crystal	symmetry	system	theory	remark	result
NO on unpassivated, bare Pd(111)	-	undissociated, 0.95 molecules/nm²	r²SCAN+rVV10	-	surface deformation energy 0.10 eV; distortion energy of the adsorbate, E_dist,ads 0.09 eV; adsorbate-slab interaction energy, excluding deformation energies -2.74 eV; E_c^nl contribution to E_ads -0.18 eV; change in zero-point energy upon adsorption 0.07 eV; harmonic wavenumber of the highest-frequency adsorbate mode 1568 cm⁻¹
TiN(111) with a complete NH monolayer at the would-be N positions	-	C atom (bonded to 3 H and O; one of 4 alike) of intact adsorbed Hf(OMe)4, θ = 1.08 nm⁻²	r²SCAN+rVV10	an idealized termination	internuclear distance of the carbon-hydrogen bond 1.10 Å; internuclear distance of the carbon-oxygen bond 1.40 Å; vertical distance above the highest heavy atom of the adsorbate-free surface 3.7 Å
amorphous In-Ga oxide (In:Ga = 3:1)	-	O atom (bonded to 3 In and 1 Ga; 3.32 Å from the defect) at interstitial H (charge -1; as H on metal; nearest metals Ga at 1.7 Å, In at 2.0 Å, Ga at 2.6 Å, In at 3.6 Å and Ga at 3.7 Å)	LAK on r²SCAN geometries	such values missed their lab check; a learned potential made the glass; usually not the lowest form at this charge	NQCC C_Q for ¹⁷O -2.64 MHz
adsorbate-free Al (111) facet	-	Ga atom (in C4H10Ga; bonded to 2 C, and to 3 Al of the surface) of reacted GaEt3 (split into C4H10Ga (on Al) and C2H5 (on Al)), θ = 0.91 nm⁻²	RPBE ΔSCF on r²SCAN+rVV10 geometries	its lab check passed, but had no case like this; its calibration, in a metal, may not carry over; other products may be lower	Ga 2p3/2 binding energy (referenced to the Fermi level, calibrated to one measured line) 1116.11 eV
zinc blende GaAs	-	boron incorporated on the gallium sublattice next to tin incorporated on the gallium sublattice, charge +1, atom: As with 1 B at 2.17 Å, 2 Ga at 2.51 Å and 1 Sn at 2.63 Å, 2.2 Å from the defect	PBEsol ΔSCF on r²SCAN geometries	such values missed their lab check; one k-point can split like atoms by about 0.3 eV	As 3d core-level binding energy shift from the defect-free crystal 0.63 eV
amorphous Al2O3 on an amorphous In3GaZn2O8 substrate	-	O atom (bonded to 1 H at 0.97 Å and 3 Al at 1.91 to 1.99 Å; bonded to the added H; 4.6 Å into the amorphous Al2O3 from the interface) at interstitial H (charge +1; 3.6 Å into the amorphous Al2O3 from the interface) in a stack	HSE06 ΔSCF	atoms' shifts narrowly missed their lab check; one small model of the interface; includes a wider rearrangement of the stack	defect-induced shift in the O 1s binding energy of the same atom 3.36 eV
monoclinic HfO2	P21/c	Nb on Hf's site next to interstitial H, charge -1, C1 symmetry	DFT-r2SCAN	-	H-Nb bond distance at the defect site 1.770 Å; total spin magnetic moment 1 μB
reaction CH* → C* + H* on Si-terminated tetragonal WSi2(112) precovered with 12.1 O per nm²	-	A = 1.24 nm²	r²SCAN+rVV10//rev-vdW-DF2	not checked against measurements; the surface itself rearranges; the layer rearranges into a higher form than its reference, and a lower one may exist; may include a further rebuilding of the surface	reaction energy at infinite separation of the adsorbed species 0.47 eV
Rh(111) (clean surface)	-	ordered monolayer of the carboxylic acid C11H5F17O2 (R-COOH → RCOO* + ½ H2, R = 1H,1H,2H,2H-perfluorodecyl), molecular coverage 2.68 nm⁻², 1 per periodic cell	rev-vdW-DF2	not checked against measurements	ΔE_rxn per molecule (vs uncoated surface + gas, negative if favourable) -1.56 eV; monolayer formation energy per unit area from the uncoated surface and the gas (negative if favourable) -4.2 eV/nm²; bare-substrate work function 5.45 eV
wurtzite GaN	P63mc	Mn on Ga's site next to P on N's site, charge +2, spin 1, about C3v symmetry, nucleus: N with 1 Mn at 1.80 Å and 3 Ga at 2.02 to 2.04 Å, 1.8 Å from the atom with the most spin, mean of 3 alike	DFT-HSE06	-	isotropic ¹⁴N hfcc -4.18 MHz; nitrogen-14 anisotropic hyperfine parameter (A∥ − a)/2 -2.57 MHz; ¹⁴N nuclear quadrupole coupling constant 0.79 MHz; asymmetry parameter η 0.70; N↑ − N↓ in the atom's Voronoi cell -0.086 electrons; spin-up minus spin-down s occupation in the atom's PAW sphere -0.005 electrons
HfZrO4	Pc	platinum incorporated on the hafnium sublattice, polar orthorhombic phase, Hf and Zr in alternate (001) planes, charge +1, spin 1/2, about C1 symmetry, nucleus: Pt with 6 O at 1.92 to 2.06 Å, part of the defect, 1.92 Å from the atom with the most spin	DFT-HSE06	transition-metal guests' couplings missed their lab check; much of the isotropic part may be the PAW potential's error; the orbital term is left out, and may be large	isotropic ¹⁹⁵Pt hyperfine coupling constant A_iso -539 MHz
hydroxylated α-Al2O3(0001), with 15.3 bridging OH per nm²	-	reaction O-H* + Sn(iPr)(NMe2)3 → O-Sn(iPr)(NMe2)2* + HNMe2 (first ligand exchange), 1.37 nm² cell	HSE06-D3(BJ)//r²SCAN+rVV10	the saddle may be that of another motion	theoretical thin-slab band gap including surface states at the transition state 4.42 eV
amorphous Si2N2O with surface densities of 1.7 NH2, 3.4 OH and 3.4 NH per nm²	-	O atom (in C2HF3O2; bonded to H and C; accepting an H bond from O) of reacted CF3COOH (inserted into a surface Si-N bond), θ = 0.85 nm⁻²	r²SCAN ΔSCF on r²SCAN+rVV10 geometries	not checked against measurements; one small patch, and a learned potential made the glass; the surface is metastable, as it has a lower form; other products may be lower	BE(O 1s) − BE(O 1s of O bonded to H and C in gaseous CF3COOH) -2.64 eV; initial-state O 1s core-level shift vs. O bonded to H and C in gas-phase CF3COOH -1.30 eV; ΔE_final O 1s vs. O bonded to H and C in CF3COOH vapour -1.34 eV
hydroxylated α-cristobalite SiO2(101) (single silanols, 4.9 OH/nm²)	-	band of the rock of CH3 bonded to Si (the highest in wavenumber of 3 such; 3 modes per cell) at the reacting site before the step O-SiMe3* + MoO2Cl2 → O-MoO2Cl* + SiMe3Cl (earlier: SiMe3(NMe2) binds at O-H and loses NMe2 as HNMe2), simulation cell of 1.6 nm²	rev-vdW-DF2	such values missed their lab check in r2SCAN+rVV10	harmonic vibrational frequency (intensity-weighted average) 839 cm⁻¹
t-Hf0.25Zr0.75O2:Gd (P42/nmc) with 12.5% Gd on the cation sublattice and 3.12% charge-compensating V_O on the O sublattice	-	zero stress, one Zr21Hf7Gd4O62 special quasirandom structure (SQS)	r²SCAN+rVV10	this method missed its lab check; the polar phase is strongly distorted; a more distorted form of the stress-free polar phase is lower	relative energy with respect to the ferroelectric Pca2_1 phase -52.9 meV per formula unit
1T-HfS2 monolayer, free-standing, with adjacent upper-face and lower-face S vacancies at minimum separation and one Ga atom	-	-	r²SCAN+rVV10	this method missed its lab check	energy at the most stable site relative to an adatom on the pristine sheet -0.19 eV
Si27C18O45H54 model of porous organosilicate glass (SiCOH) with two methyls for every three silicon atoms	-	reaction Si-O + H2S → Si-SH + H-O of one molecule with one Si-O bond, encounter complex before reaction at one bond chosen for a low-lying saddle point, originally 1.63 Å long, with target Si attached to 3 O and 1 C and departing O to 2 Si at 144° relative to the bond	r²SCAN+rVV10	the glass is a bond-switching model	Bader charge on the attacked Si atom 3.16 e; net Bader charge on the departing O -1.65 e; Bader charge on the S atom of the molecule 0.06 e; Bader charge of the transferred hydrogen -0.03 e
bare AlN (10-10) substrate	-	Si atom (in C6H16NSi; bonded to 2 H and N, and to N of the surface) of reacted SiH3(NiPr2) (split into C6H16NSi (on Al and N) and H (on Al)), θ = 1.08 nm⁻²	r²SCAN ΔSCF on r²SCAN+rVV10 geometries	its lab check passed, but had no case like this; other products may be lower	Si 2p3/2 core-level binding energy (CLBE, from the surface's pre-adsorption vacuum level, aligned to one measured peak) 106.47 eV
interstitial H in amorphous In-Hf-O with an In/Hf atomic ratio of 5/1	-	arithmetic mean of 3 sites, each with 2 In and 1 Hf adjacent to the hydroxyl group's O atom	DFT-HSE06	a learned potential made the glass; not checked against measurements	lowest single-hop barrier for proton transfer to another O, charge +1 0.96 eV
gaseous RhH2(SH)(CO)3	-	-	ωB97X-D3(BJ)	-	permanent electric dipole moment (μ) 2.88 D
W diffusion along the Σ9 (114)[1-10] symmetric tilt grain boundary in bcc Mo	-	-	DFT-PBEsol	the same calculation in r2SCAN missed its lab check	activation energy for diffusion along [1-10] (including any defect formation energy) 2.58 eV; activation energy for diffusion along [22-1] (including any defect formation energy) 2.66 eV; activation energy in the easiest direction minus the bulk value -1.89 eV; effective boundary activation energy with segregation, Q_gb + E_seg, minus the bulk activation energy (lowest-Q direction) -1.90 eV
NH2 adsorbed on Ru(0001) precovered with 5.9 Cl per nm²	-	1.02 nm² cell	optB88-vdW//rev-vdW-DF2	the same calculation in rev-vdW-DF2 missed its lab check on clean surfaces	formation energy relative to NH3(g) and H2(g) -0.57 eV; ΔΔE_ads vs. clean surface (positive = weaker binding) 0.16 eV
overall reaction WCl5(g) + (5/2) HCHO(g) = W(s) + (5/2) CO(g) + 5 HCl(g)	-	-	RPBE//rev-vdW-DF2	this method missed its lab check, putting depositions too far uphill	electronic energy of reaction 1.41 eV; ΔG_rxn (200 °C, each gas at 1 bar) -1.51 eV; ΔG_rxn (300 °C, each gas at 1 bar) -2.03 eV; ΔG_rxn (400 °C, each gas at 1 bar) -2.55 eV
Zr_Ta defect at a depth of 3.3 Å in N-terminated ε-TaN(10-11)	-	-	rev-vdW-DF2	-	vertical offset of Zr above the highest atoms of the clean substrate -3.30 Å; shift of Zr from its lattice site 0.01 Å; closest zirconium–nitrogen contact distance 2.11 Å; closest zirconium–tantalum contact distance 2.90 Å; QTAIM charge of Zr 1.54 e; maximum relaxation distance of any host atom 0.08 Å
ScN	Fm-3m	shear plane (111), shear direction [11-2], remaining stresses zero	DFT-r2SCAN	not checked against measurements; approximate; only a few wavevectors were tested	Cauchy stress at the first lattice instability (soft-phonon type) 15.0 GPa; engineering shear strain γ at first instability 9.2 %
Ir(111) (clean surface)	-	ordered monolayer of the carboxylic acid C12H22O2 (R-COOH → RCOO* + ½ H2, R = undec-10-enyl), molecular coverage 4.49 nm⁻², 2 per periodic cell	rev-vdW-DF2	this kind of calculation missed its lab check; such tilts were far too large	mean chain tilt from the substrate normal 40.5 degrees
a-InZnO (In:Zn = 1:2)	-	O atom (neighbours Zn at 1.93 Å (which has 4 O), Zn at 1.96 Å (4 O), In at 2.17 Å (6 O), In at 2.35 Å (6 O)), quenched sample no. 3, free of defects	r²SCAN ΔSCF	not checked against measurements; a learned potential made the glass	oxygen 1s core-level binding energy minus its mean value in the film without defects -0.16 eV
a-InZnO (In:Zn = 1:5)	-	O atom (bonded to 2 In and 2 Zn; 3.74 Å from the defect) at interstitial H (charge -1; as H on metal; nearest metals Zn at 1.7 Å, In at 1.9 Å, Zn at 2.7 Å, Zn at 2.8 Å and Zn at 3.0 Å)	DFT-r2SCAN	not checked against measurements; a learned potential made the glass; usually not the lowest form at this charge; includes a lasting rearrangement of the glass; without the cell's charged background, about 0.2 eV higher per unit of positive charge; with the core hole its sign may differ	initial-state O 1s binding energy relative to the average for oxygen in the defect-free film 0.08 eV; initial-state contribution to the O 1s binding energy shift, referenced to the same atom with no defect present 0.26 eV
oxygen vacancy with added nitrogen near the interface between GeO2 and (001) germanium	-	d_int = 0.4 Å (in a-GeO2, from interface #1)	DFT-HSE06	one site in one model; shallow levels aren't counted	stable charge state at the Ge VBM 1 e; q(E_F = E_C), Ge -1 e
Nb2N	P-31m	chlorine interstitial defect, Cl pushes one N aside and takes its lattice position, HCl/H2 atmosphere at 1 bar of each gas, barring compound formation	r²SCAN+rVV10 on rescaled r²SCAN geometries	not checked against measurements; the lowest interstitial has a host atom off its site, which may take a high barrier to reach; in the undisturbed crystal it would dissolve less, bind to vacancies more strongly and perhaps move faster	log10 of the chlorine solubility (atoms per host atom) at 100 °C -66.0; log10 of the chlorine solubility (atoms per host atom) at 400 °C -38.9; log10 of the chlorine solubility (atoms per host atom) at 800 °C -26.3
a-SiC:H (42 at.% H, Si40C44H60)	-	reaction Si-H + CH3OH → Si-OCH3 + H2 of one molecule with one Si-H bond, one typical site, r(Si–H) = 1.48 Å, CN of attacked Si = 1 H + 3 C, CN of leaving H = 1 Si	rev-vdW-DF2 on r²SCAN+rVV10 geometries	the same calculation in r2SCAN+rVV10 missed its lab check on reaction energies; the glass is a bond-switching model	overall reaction energy from the separated molecule and glass to the reacted glass and gaseous by-product (negative if exothermic) 0.14 eV
a free-standing (111) film of 6 cation layers cut from polar orthorhombic (Pca21) Hf0.5Zr0.5O2	-	polar axis c, Hf and Zr in alternate planes, with 1 × (OH⁻ added on the positive face and H⁺ added on the negative face), doped with 2 La for Hf and 1 O vacancy per 45 Å² cell, dopants in the outermost cation layer at the polarization's negative face	r²SCAN on r²SCAN+rVV10 geometries	not checked against measurements	La dissolution energy from hexagonal-phase La2O3, with monoclinic HfO2 as by-product -0.725 eV per La